Relaxed structures from a DFT study of Cr on Al's site in Al7BN8 (Cm)

They can include metastable forms and reference structures, such as a clean host or a free molecule. Learned potentials proposed many of the starting structures, and made any amorphous part.

A periodic cell (Al41B6CrN48, charge +2, atomic moments summing to 0.9 μB), relaxed in r2SCAN with forces of up to 0.35 eV/Å left:
96
Lattice="9.7657 0 0.0055 4.8829 -9.1373 0.0027 -0.0177 0 -10.5579" pbc="T T T"
N 8.004 -9.087 -10.499
Al 9.951 -9.126 -10.524
Al 9.829 -6.095 -10.486
N 12.961 -6.099 -10.538
N 8.016 -3.064 -10.533
Al 9.899 -3.056 -10.521
N 7.95 -6.113 -10.266
N 5.585 -7.633 -9.63
Cr 7.436 -7.611 -9.576
N 10.448 -7.603 -9.627
Al 12.311 -7.588 -9.637
Al 2.527 -4.607 -9.637
N 10.414 -4.583 -9.611
N 5.504 -4.534 -9.635
Al 7.372 -1.555 -9.644
Al 2.477 -1.508 -9.609
N 5.476 -1.546 -9.631
N 10.375 -1.493 -9.622
Al 7.369 -4.472 -9.536
N 7.996 -7.587 -7.879
Al 9.915 -7.602 -7.86
Al 4.953 -4.582 -7.851
Al 9.806 -1.569 -7.852
Al 4.992 -7.627 -7.811
N 12.85 -7.512 -7.798
N 3.052 -4.713 -7.791
Al 9.854 -4.553 -7.838
N 7.905 -1.646 -7.798
Al 4.961 -1.513 -7.842
N 3.018 -1.422 -7.757
N 7.932 -4.372 -7.743
N 10.418 -9.13 -6.991
N 5.559 -6.095 -6.997
N 10.616 -6.084 -7.006
B 12.241 -6.082 -6.982
Al 7.39 -6.018 -6.991
Al 2.495 -3.1 -6.954
N 5.698 -3.044 -7.009
B 7.341 -3.03 -6.978
N 10.428 -3.049 -6.971
N 0.834 -0.06 -6.989
Al 7.381 -0.004 -6.98
B 2.362 -0.294 -6.854
N 12.745 -6.101 -5.393
N 7.863 -3.027 -5.387
N 2.967 -0.06 -5.419
Al 4.872 -6.097 -5.285
N 8.022 -6.102 -5.279
Al 9.901 -6.098 -5.26
Al 9.761 -3.052 -5.258
Al 5.003 -3.047 -5.256
Al 4.885 -0.015 -5.279
N 3.129 -3.064 -5.234
Al 0.094 -0.027 -5.234
N 8 -0.01 -5.249
Al 7.358 -7.61 -4.457
Al 12.243 -7.653 -4.372
N 5.489 -7.606 -4.377
N 10.36 -7.647 -4.355
Al 2.483 -4.555 -4.36
N 5.496 -4.6 -4.371
Al 7.37 -4.587 -4.431
Al 7.362 -1.493 -4.351
N 10.369 -4.557 -4.342
Al 2.485 -1.597 -4.326
N 10.376 -1.558 -4.331
N 5.482 -1.503 -4.348
Al 4.922 -7.653 -2.61
Al 9.846 -7.593 -2.581
N 7.892 -7.451 -2.581
N 7.893 -4.748 -2.56
Al 9.845 -4.596 -2.57
Al 4.926 -4.528 -2.609
Al 4.959 -1.533 -2.571
Al 9.832 -1.522 -2.562
N 12.787 -7.748 -2.52
N 3.023 -4.444 -2.51
N 3.039 -1.63 -2.489
N 7.916 -1.408 -2.506
B 7.224 -6.097 -2.185
N 5.741 -6.095 -1.819
N 5.545 -9.128 -1.712
Al 7.371 -9.108 -1.722
N 10.579 -9.131 -1.731
N 10.41 -6.097 -1.677
Al 12.267 -6.099 -1.687
N 5.539 -3.054 -1.715
Al 7.371 -3.065 -1.695
N 10.58 -3.053 -1.723
B 2.446 -3.048 -1.701
B 7.347 -0.005 -1.725
N 2.989 -3.03 -0.11
N 7.891 -0.007 -0.119
Al 5.093 -6.062 -0.018
Al 4.886 -3.041 0.001
Al 0.012 -0.024 -0.009

A periodic cell (Al41B6CrN48, charge +1, atomic moments summing to 1.8 μB), relaxed in r2SCAN with forces of up to 0.14 eV/Å left:
96
Lattice="9.7657 0 0.0055 4.8829 -9.1373 0.0027 -0.0177 0 -10.5579" pbc="T T T"
Al 5.043 0 -10.554
N 12.916 -6.096 -10.546
Al 9.888 -3.052 -10.544
N 3.135 -0.002 -10.534
Cr 7.433 -7.563 -9.693
N 10.427 -7.589 -9.688
Al 12.293 -7.593 -9.665
Al 2.491 -4.615 -9.655
Al 7.36 -1.553 -9.656
N 5.523 -7.641 -9.647
N 10.368 -4.601 -9.641
N 5.503 -4.544 -9.647
Al 7.377 -4.507 -9.647
Al 2.47 -1.499 -9.627
N 5.467 -1.549 -9.638
N 10.368 -1.502 -9.629
N 8.052 -7.352 -8.046
Al 9.904 -7.562 -7.917
Al 4.955 -4.583 -7.871
Al 9.824 -4.564 -7.864
Al 9.793 -1.578 -7.868
Al 4.951 -1.505 -7.855
Al 5.002 -7.625 -7.842
N 12.842 -7.511 -7.813
N 3.046 -4.718 -7.812
N 7.907 -4.354 -7.801
N 7.895 -1.63 -7.809
N 3.002 -1.43 -7.745
N 10.393 -9.103 -7.025
Al 12.248 -9.128 -6.994
N 5.55 -6.094 -7.001
N 10.627 -6.076 -7.023
B 12.24 -6.088 -6.997
Al 7.381 -5.981 -7.012
Al 2.485 -3.126 -6.965
N 10.417 -3.063 -6.993
N 5.686 -3.038 -7.023
B 7.329 -3.027 -7.017
N 0.838 -0.077 -6.987
B 2.316 -0.403 -6.795
N 12.752 -6.107 -5.401
N 7.856 -3.045 -5.408
N 2.952 -0.078 -5.423
Al 4.88 -6.102 -5.285
N 8.021 -6.108 -5.293
Al 9.902 -6.103 -5.277
Al 5.009 -3.061 -5.262
Al 9.752 -3.061 -5.275
Al 4.876 -0.015 -5.304
N 7.997 -0.012 -5.268
N 3.13 -3.075 -5.249
Al 0.091 -0.022 -5.23
N 10.364 -7.657 -4.38
Al 12.25 -7.658 -4.375
N 5.495 -7.607 -4.375
Al 7.367 -7.598 -4.406
Al 2.493 -4.564 -4.363
N 5.501 -4.608 -4.37
Al 7.381 -4.608 -4.389
N 10.379 -4.559 -4.367
N 5.482 -1.505 -4.372
Al 7.364 -1.503 -4.373
Al 2.484 -1.617 -4.322
N 10.374 -1.567 -4.347
Al 4.957 -7.632 -2.594
Al 9.842 -7.609 -2.599
N 7.923 -7.501 -2.559
N 7.923 -4.699 -2.552
Al 4.957 -4.558 -2.594
Al 9.844 -4.585 -2.592
Al 4.966 -1.543 -2.586
Al 9.833 -1.522 -2.573
N 12.806 -7.751 -2.533
N 3.042 -4.446 -2.522
N 3.047 -1.659 -2.505
N 7.92 -1.4 -2.533
N 5.715 -6.095 -1.764
B 7.339 -6.077 -1.789
N 5.711 -0.005 -1.756
N 10.438 -6.097 -1.74
Al 12.279 -6.102 -1.712
B 2.457 -3.058 -1.716
N 5.548 -3.053 -1.721
Al 7.387 -3.051 -1.719
N 10.595 -3.052 -1.738
N 0.667 -0.004 -1.725
Al 2.501 0.001 -1.731
B 7.348 -0.006 -1.739
N 7.884 -6.047 -0.213
N 2.981 -3.045 -0.108
N 7.885 -0.012 -0.136
Al 5.036 -6.075 -0.004
Al 9.806 -6.092 -0.023
Al 4.882 -3.05 -0.008
N 8.03 -3.036 0.005
Al 0.011 -0.019 -0.015

A periodic cell (Al41B6CrN48, charge +3), relaxed in r2SCAN with forces of up to 0.31 eV/Å left:
96
Lattice="9.7657 0 0.0055 4.8829 -9.1373 0.0027 -0.0177 0 -10.5579" pbc="T T T"
Al 9.984 -9.124 -10.551
N 7.998 -9.039 -10.487
N 12.939 -6.095 -10.545
Al 9.894 -3.05 -10.546
N 10.449 -7.583 -9.676
Al 12.312 -7.59 -9.663
Cr 7.417 -7.548 -9.711
Al 7.359 -1.558 -9.652
N 5.636 -7.626 -9.646
Al 2.499 -4.609 -9.647
N 10.37 -4.598 -9.635
N 5.511 -4.539 -9.647
Al 7.373 -4.469 -9.607
Al 2.463 -1.51 -9.594
N 5.454 -1.537 -9.637
N 10.369 -1.489 -9.625
N 8.038 -7.313 -8.179
Al 9.972 -7.563 -7.91
Al 4.949 -4.581 -7.867
Al 9.839 -4.552 -7.855
Al 9.784 -1.582 -7.861
Al 4.994 -7.639 -7.801
N 12.858 -7.534 -7.828
N 3.046 -4.723 -7.806
N 7.925 -4.364 -7.801
N 7.886 -1.646 -7.807
Al 4.952 -1.512 -7.845
N 3.003 -1.424 -7.739
N 10.387 -9.102 -7.026
N 5.558 -6.103 -7.011
N 10.623 -6.072 -7.021
B 12.246 -6.064 -6.98
Al 7.37 -5.941 -6.995
Al 2.488 -3.131 -6.952
N 10.422 -3.055 -6.988
N 5.69 -3.044 -7.023
B 7.328 -3.018 -6.998
N 0.847 -0.078 -6.989
Al 7.368 -0.005 -6.993
B 2.307 -0.443 -6.769
N 12.746 -6.106 -5.413
N 7.854 -3.05 -5.409
N 2.949 -0.084 -5.429
Al 4.874 -6.102 -5.284
N 8.021 -6.123 -5.308
Al 9.902 -6.105 -5.272
Al 5.008 -3.061 -5.261
Al 9.751 -3.064 -5.27
Al 4.875 -0.021 -5.298
N 7.992 -0.017 -5.269
N 3.129 -3.075 -5.24
Al 0.083 -0.03 -5.224
N 10.356 -7.659 -4.38
Al 12.241 -7.661 -4.384
N 5.486 -7.611 -4.382
Al 7.353 -7.609 -4.432
Al 2.485 -4.564 -4.361
N 5.503 -4.612 -4.375
Al 7.38 -4.613 -4.397
N 10.37 -4.565 -4.361
N 5.479 -1.507 -4.37
Al 7.359 -1.506 -4.374
Al 2.482 -1.623 -4.312
N 10.375 -1.569 -4.344
Al 4.935 -7.641 -2.611
Al 9.845 -7.607 -2.605
N 7.91 -7.487 -2.568
Al 9.844 -4.589 -2.588
Al 4.945 -4.548 -2.609
Al 4.965 -1.542 -2.588
Al 9.826 -1.527 -2.578
N 12.792 -7.758 -2.535
N 7.913 -4.734 -2.54
N 3.032 -4.443 -2.514
N 3.044 -1.647 -2.483
N 7.914 -1.4 -2.527
B 7.301 -6.113 -1.917
Al 7.371 -9.126 -1.756
N 5.718 -6.104 -1.787
N 5.701 -0.002 -1.758
B 7.35 -0.008 -1.763
N 5.547 -9.136 -1.723
N 10.427 -6.101 -1.724
Al 12.276 -6.104 -1.714
B 2.445 -3.054 -1.715
N 5.542 -3.056 -1.722
Al 7.377 -3.059 -1.718
N 10.589 -3.052 -1.736
N 7.862 -6.132 -0.138
N 2.979 -3.024 -0.096
N 7.889 -0.008 -0.124
Al 9.852 -6.091 -0.004
Al 5.043 -6.031 -0.039
Al 4.88 -3.038 -0.013
N 8.034 -3.046 0.005
Al 9.765 -0.048 -0.034

A periodic cell (Al41B6CrN48, charge +2, atomic moments summing to 0.9 μB), relaxed in r2SCAN with forces of up to 0.23 eV/Å left:
96
Lattice="9.7657 0 0.0055 4.8829 -9.1373 0.0027 -0.0177 0 -10.5579" pbc="T T T"
Al 9.952 -9.133 -10.551
N 8.014 -3.039 -10.55
N 7.994 -9.089 -10.51
N 12.928 -6.097 -10.544
Al 9.89 -3.051 -10.545
Cr 7.418 -7.573 -9.698
N 10.438 -7.587 -9.689
Al 12.3 -7.592 -9.666
Al 2.493 -4.614 -9.652
Al 7.358 -1.555 -9.655
N 5.577 -7.64 -9.645
N 10.367 -4.601 -9.641
N 5.505 -4.545 -9.646
Al 7.375 -4.498 -9.638
Al 2.467 -1.514 -9.607
N 5.457 -1.543 -9.637
N 10.37 -1.496 -9.625
N 8.068 -7.257 -8.151
Al 9.945 -7.558 -7.921
Al 4.949 -4.582 -7.871
Al 9.833 -4.555 -7.862
Al 9.784 -1.579 -7.865
Al 4.997 -7.634 -7.822
N 12.846 -7.518 -7.819
N 3.046 -4.72 -7.811
N 7.915 -4.35 -7.804
N 7.887 -1.633 -7.809
Al 4.951 -1.512 -7.848
N 2.999 -1.426 -7.738
N 10.383 -9.099 -7.029
Al 12.246 -9.133 -6.993
N 5.551 -6.098 -7.006
N 10.626 -6.073 -7.024
B 12.245 -6.081 -6.992
Al 7.368 -5.942 -6.999
Al 2.486 -3.134 -6.958
N 10.419 -3.056 -6.991
N 5.688 -3.043 -7.023
B 7.329 -3.023 -7.01
N 0.847 -0.078 -6.985
B 2.305 -0.441 -6.768
N 12.749 -6.108 -5.404
N 7.855 -3.051 -5.406
N 2.949 -0.081 -5.425
Al 4.876 -6.103 -5.284
N 8.022 -6.115 -5.303
Al 9.904 -6.105 -5.276
Al 5.01 -3.064 -5.262
Al 9.75 -3.061 -5.273
Al 4.876 -0.02 -5.301
N 7.993 -0.015 -5.27
N 3.13 -3.077 -5.245
Al 0.085 -0.025 -5.224
N 10.359 -7.66 -4.382
Al 12.245 -7.66 -4.378
N 5.492 -7.609 -4.378
Al 7.361 -7.599 -4.412
Al 2.488 -4.565 -4.361
N 5.502 -4.611 -4.371
Al 7.381 -4.614 -4.384
N 10.373 -4.561 -4.366
N 5.481 -1.508 -4.372
Al 7.362 -1.506 -4.375
Al 2.484 -1.624 -4.315
N 10.375 -1.567 -4.345
Al 4.948 -7.634 -2.601
Al 9.844 -7.609 -2.603
N 7.92 -7.499 -2.56
Al 4.956 -4.557 -2.598
Al 9.846 -4.588 -2.59
Al 4.968 -1.544 -2.587
Al 9.829 -1.525 -2.574
N 12.802 -7.754 -2.535
N 7.922 -4.713 -2.539
N 3.04 -4.447 -2.518
N 3.047 -1.656 -2.494
N 7.917 -1.4 -2.531
N 5.717 -6.101 -1.769
B 7.328 -6.094 -1.816
N 5.706 -0.005 -1.755
Al 7.38 -9.133 -1.748
N 10.436 -6.1 -1.736
Al 12.278 -6.104 -1.712
B 2.452 -3.059 -1.716
N 5.546 -3.055 -1.721
Al 7.384 -3.054 -1.717
N 10.593 -3.052 -1.737
N 0.668 -0.002 -1.727
B 7.351 -0.007 -1.75
N 7.88 -6.077 -0.186
N 2.982 -3.036 -0.104
N 7.887 -0.009 -0.132
Al 5.041 -6.059 -0.021
Al 9.818 -6.091 -0.021
Al 4.883 -3.048 -0.009
Al 9.77 -0.037 -0.024

A periodic cell (Al104B15CrN120, charge +3), relaxed in r2SCAN with forces of up to 0.21 eV/Å left:
240
Lattice="9.7746 -9.1373 5.2844 -9.7746 -9.1373 -5.2844 4.8652 -9.1373 -10.5552" pbc="T T T"
N -1.754 -16.59 -13.296
Al 0.07 -22.866 -13.143
Al 0.07 -19.792 -13.113
Al -4.777 -16.767 -13.078
Al 0.096 -13.653 -13.117
N -1.885 -19.7 -13.011
N 0.806 -21.325 -12.292
N 0.626 -18.253 -12.286
N -4.202 -15.234 -12.279
N 0.837 -15.189 -12.283
Al -2.38 -15.089 -12.246
B -2.569 -18.692 -12.051
N 2.975 -21.335 -10.685
N -1.938 -18.351 -10.696
N 2.975 -15.223 -10.676
N -1.911 -12.17 -10.673
Al -0.01 -18.296 -10.561
Al -4.893 -15.227 -10.554
Al -0.009 -12.166 -10.554
N 3.197 -24.385 -10.547
Al 0.125 -21.344 -10.529
N 3.123 -18.285 -10.541
N -1.748 -15.248 -10.55
Al 0.134 -15.225 -10.53
N 3.14 -12.165 -10.531
Al 2.503 -22.89 -9.652
Al 2.487 -19.776 -9.65
N 0.591 -16.791 -9.656
Al 2.485 -16.791 -9.658
N -4.281 -16.737 -9.652
Al -2.411 -16.733 -9.658
Al 2.487 -13.662 -9.655
N 5.653 -25.89 -9.619
N 5.526 -22.818 -9.641
N 0.602 -19.787 -9.646
N 5.498 -19.829 -9.645
N 5.491 -16.727 -9.646
N -4.269 -13.733 -9.648
Al -2.388 -13.735 -9.643
N 0.604 -13.671 -9.645
N 5.497 -13.722 -9.64
N 0.609 -10.671 -9.638
Al 2.479 -10.684 -9.648
N 5.502 -10.612 -9.623
Al 4.951 -22.853 -7.857
Al 0.076 -19.821 -7.862
Al 4.955 -19.786 -7.866
Al 9.843 -19.79 -7.853
Al 4.95 -16.772 -7.872
Al 0.064 -16.75 -7.873
Al 9.839 -16.738 -7.858
Al -4.811 -13.689 -7.866
Al 0.067 -13.716 -7.868
Al 4.944 -13.713 -7.867
Al -4.808 -10.668 -7.873
Al 4.913 -10.721 -7.86
Al 0.063 -10.642 -7.865
N 3.051 -22.978 -7.805
N 7.95 -22.632 -7.756
N 7.923 -19.905 -7.802
N 3.036 -19.682 -7.813
N 3.031 -16.887 -7.819
N -1.854 -16.639 -7.824
N 7.923 -16.625 -7.805
N 7.928 -13.854 -7.807
N -1.85 -13.833 -7.809
N 3.029 -13.577 -7.813
N 3.026 -10.788 -7.807
N -6.727 -10.74 -7.788
N -1.856 -10.524 -7.804
N 3.093 -7.513 -7.814
N 0.664 -21.33 -6.998
Al 2.504 -21.323 -6.984
N 5.711 -21.319 -7.019
B 7.346 -21.273 -6.978
N 10.443 -21.287 -6.977
N 0.821 -18.283 -7.033
B 2.451 -18.287 -7.025
N 5.542 -18.276 -7.004
Al 7.381 -18.264 -6.987
N 10.602 -18.263 -7.007
B 7.336 -15.251 -7.008
N -4.067 -15.228 -7.03
B -2.44 -15.229 -7.015
N 0.653 -15.235 -7.017
Al 2.491 -15.235 -7.024
N 5.706 -15.239 -7.028
N 10.433 -15.232 -6.984
Al 7.372 -12.278 -6.953
B -7.318 -12.165 -6.999
N -4.231 -12.174 -7
Al -2.39 -12.18 -6.994
N 0.813 -12.18 -7.028
B 2.439 -12.186 -7.016
N 5.538 -12.206 -6.993
N 5.729 -9.216 -6.973
N -4.082 -9.122 -7.034
B -2.425 -9.133 -7.016
N 0.655 -9.133 -7
Al 2.491 -9.145 -6.988
N 2.986 -18.288 -5.426
N 12.774 -18.258 -5.387
N -1.912 -15.233 -5.417
N 7.861 -15.239 -5.403
N 2.977 -12.172 -5.421
N -6.788 -12.141 -5.39
N -1.914 -9.146 -5.41
N 2.987 -6.094 -5.404
N 3.143 -21.319 -5.256
Al 5.02 -21.318 -5.26
Al 0.122 -18.283 -5.282
Al 4.886 -18.28 -5.293
N 8.019 -18.271 -5.26
Al 9.893 -18.267 -5.256
Al -0.019 -15.233 -5.309
N 3.133 -15.228 -5.297
Al 5.012 -15.235 -5.281
Al 9.759 -15.237 -5.276
Al -4.887 -12.184 -5.287
N -1.765 -12.184 -5.264
Al 0.109 -12.177 -5.279
Al 4.872 -12.197 -5.276
Al -4.651 -9.119 -5.261
Al -0.005 -9.143 -5.285
N 3.119 -9.142 -5.259
Al 0.147 -6.084 -5.264
N 8.017 -12.214 -5.24
Al 4.975 -9.158 -5.207
N -6.624 -9.027 -5.207
Al 2.484 -16.738 -4.469
Al 2.475 -13.724 -4.46
N 0.623 -19.815 -4.362
Al 2.502 -19.827 -4.377
N 5.497 -19.768 -4.361
Al 7.378 -19.756 -4.364
Al -2.399 -16.783 -4.386
N 5.491 -16.776 -4.369
Al 7.376 -16.787 -4.374
N 0.613 -16.731 -4.388
N 10.396 -16.724 -4.352
Al 12.267 -16.718 -4.362
N 10.399 -13.751 -4.354
N -4.276 -13.678 -4.368
Al -2.4 -13.681 -4.387
N 0.603 -13.731 -4.391
N 5.492 -13.696 -4.361
Al 7.377 -13.705 -4.356
Al -2.391 -10.701 -4.367
N 0.601 -10.641 -4.364
Al 2.478 -10.633 -4.37
N -4.188 -7.587 -4.368
Al -2.308 -7.579 -4.372
N 0.6 -7.641 -4.362
Al 2.484 -7.646 -4.368
N 0.622 -4.538 -4.359
Al 2.501 -4.53 -4.365
Al 7.37 -10.76 -4.307
N -4.303 -10.676 -4.35
N 5.494 -10.707 -4.346
Al -7.276 -10.632 -4.325
Cr -7.184 -7.557 -4.329
Al 0.047 -16.784 -2.628
Al 9.842 -16.762 -2.578
Al 4.971 -16.721 -2.603
N 3.017 -16.571 -2.585
N 3.009 -13.88 -2.581
Al 0.041 -13.661 -2.629
Al 4.964 -13.726 -2.591
Al 9.855 -13.705 -2.576
Al 0.071 -10.666 -2.585
Al 4.949 -10.657 -2.569
Al -4.656 -7.566 -2.597
Al 0.087 -7.599 -2.574
Al 4.957 -7.626 -2.579
Al 0.094 -4.571 -2.579
N -1.84 -16.874 -2.538
N 7.917 -16.873 -2.522
N -1.852 -13.585 -2.535
N 7.927 -13.591 -2.517
N -1.854 -10.788 -2.526
N 7.93 -10.801 -2.502
N 3.035 -10.555 -2.531
N 3.04 -7.741 -2.531
N -1.839 -7.483 -2.515
N -1.821 -4.68 -2.513
N 3.046 -4.419 -2.515
B 2.349 -15.221 -2.194
N 0.863 -15.227 -1.826
N 0.677 -18.25 -1.712
Al 2.499 -18.229 -1.74
Al -2.372 -15.234 -1.711
N 5.525 -15.226 -1.694
Al 7.392 -15.227 -1.699
N 10.616 -15.239 -1.738
B 12.243 -15.223 -1.711
B -2.428 -12.188 -1.723
N 0.655 -12.192 -1.728
Al 2.487 -12.193 -1.716
N 5.703 -12.197 -1.738
B 7.348 -12.194 -1.709
Al -2.373 -9.139 -1.706
N 0.826 -9.141 -1.743
B 2.454 -9.137 -1.722
N 5.544 -9.142 -1.723
Al 7.384 -9.142 -1.704
B -2.395 -6.064 -1.707
N 0.671 -6.084 -1.718
Al 2.51 -6.085 -1.709
Al -2.36 -3.025 -1.702
N 0.839 -3.026 -1.735
N 7.875 -12.178 -0.118
N 2.99 -9.136 -0.134
Al 0.198 -15.185 -0.036
N 8.039 -15.213 0.02
Al 0.005 -12.176 -0.008
N 3.157 -12.195 0.003
Al 5.041 -12.172 0.023
Al 9.779 -12.18 0.002
Al 0.139 -9.138 0.016
Al 4.889 -9.131 -0.004
N 8.025 -9.134 0.018
Al 0.011 -6.088 -0.002
N 3.145 -6.084 0.014
Al 5.019 -6.091 0.014
Al 0.146 -3.042 0.018
Al 0.009 -0.023 -0.018
Al 5.005 -15.213 0.053
N 3.06 -15.261 0.199
N 5.532 -13.706 0.944
Al 7.424 -13.722 0.928
Al 2.514 -10.676 0.902
N 5.508 -10.625 0.922
Al 7.39 -10.62 0.913
Al 2.507 -7.579 0.904
N 5.502 -7.636 0.918
Al 2.509 -4.603 0.909
Al 2.519 -13.577 1.014
Al 9.861 -10.643 2.696
N 7.95 -10.517 2.76
B 7.357 -9.129 3.549
